compound & space group & theory & remark & highest Γ-point phonon frequency [cm-1] \\
\hline
GaPt2Sc & Cmcm & DFT-PBEsol & without LO-TO splitting & 270 \\